{"compound": "Ga4Ge2SeS", "space_group": "I-4, No. 82", "method": "AM05", "energy relative to the composition-weighted average of Ga2GeS and Ga2GeSe in their I-42d forms [meV/atom]": 2.714}